DFT results

| compound | space group | functional | D(E) averaged from about 0.4 eV below to about 0.4 eV above E_F [states/eV per atom] |
|---|---|---|---|
| Ti₃Nb₃Al₂C₄ | P3m1, No. 156 | PW91 | 0.353 |